Q: What does rev-vdW-DF2 give for Zn₅CdSTe₄Se (Cm, No. 8)?
A: The energy relative to the composition-weighted average of CdZn₅SSe₅ and CdZn₅STe₅ in their Cm forms is 10.34 meV/atom.